Within PBE0-D3(BJ)/SMD//B3LYP-D4 with no outer waters and a literature proton hydration energy, the aqueous equilibrium [NbOF(OH)2(H2O)2] ⇌ [NbOF(OH)3(H2O)]⁻ + H⁺ (remark: the same calculation in ωB97M-V/SMD missed its lab check; the method's mean absolute error on like measurements is 4.1 log units) is found to have an acid dissociation constant (pKa) at 25 °C of 6.8.